First-principles data

formula; symmetry; case; method; remark; result
La4 O4 S1 Te1; No. 123; -; r2SCAN+rVV10; -; "mass density 6.22 g/cc; E_hull (compound itself excluded from the hull) 47 meV per atom; cohesive energy Ec 6.76 eV/atom"
ThCu2P2; P-3m1; -; hybrid DFT (HSE06); -; calculated band gap 0.38 eV
B2 Ir1 Os1; No. 187; -; DFT (r2SCAN); -; "mass density 15.99 g/cc; E_hull (compound itself excluded from the hull) 34 meV per atom; cohesive energy Ec 7.14 eV/atom; electronic density of states at the Fermi level N(EF) 0.31 per eV per atom"
Br1 Cl1 Ga1; No. 12; -; r2SCAN+D4; -; net magnetic moment μ 0.00 μB/atom
Nb2PI2; P-3m1; -; r2SCAN+rVV10; -; net magnetic moment μ 0.00 μB/atom
Cs2 P2 Sn1; No. 72; -; DFT (r2SCAN); -; net magnetic moment μ 0.00 μB/atom
Mo3O9·H2O; No. 8; -; DFT (r2SCAN); -; net magnetic moment μ 0.00 μB/atom
Mg1 Ni1 O3; No. 148; gap: HSE06, wavelength: 589, thickness: 500; r2SCAN with independent particles and HSE06's gap, where absorption reaches 1 per μm; by direct transitions alone, 0.07 eV above the indirect gap; absorption onset (α = 1 μm⁻¹) 3.19 eV